| Compound | Symmetry | System | Theory | ΔE_sub [eV] |
|---|---|---|---|---|
| Sn2PtTi6 | #189 | Pb_{Sn}, 1 in 6 | HSE | 0.86 |
| kawazulite (Bi2Te2Se) | - | C_{Se}, 1 in 7 | r2SCAN+D3(BJ) | 6.25 |
| ZrHf2Co6Si6 | #69 | Ga_{Si} (site 2 of 2), 1 in 18 | PET-MAD-S 1.6 (machine-learned potential) | 1.10 |
| Mn2CuS4 | #141 | Zn_{Mn}, 1 in 8 | GGA-PBEsol | 0.98 |